formula, symmetry, system, method, result, expt.
InGaO3, "Cm, no. 8", -0.8% biaxial strain in the (010) plane, HSE06+D4, calculated band gap 3.16 eV, "unstrained InGaO3 (β-Ga2O3 type, C2/m): band gap 3.3 eV (approximate)"
Na4Br3Cl, Pm-3m, "+2% biaxial strain in the (001) plane, other dimensions held", DFT-r2SCAN, mean distance to the nearest neighbour 2.927 Å; shortest distance from Cl to its first shell of neighbours 2.927 Å; longest distance from Cl to its first shell of neighbours 2.986 Å, -
RuCu, "Cmmm, no. 65", -, DFT-PBEsol, lattice constant a 2.691 Å; lattice constant b 4.338 Å; lattice constant c 4.382 Å; density 10.69 g/cm³; mean distance to the nearest neighbour 2.553 Å; shortest distance from Ru to another atom 2.553 Å, -
SnGeO4, Cmmm, at 2.5 GPa, DFT-PBEsol, lattice constant a 6.428 Å; lattice constant b 6.528 Å; lattice constant c 3.047 Å; density 6.632 g/cm³; mean distance to the nearest neighbour 1.924 Å; shortest distance from Ge to its first shell of neighbours 1.881 Å, -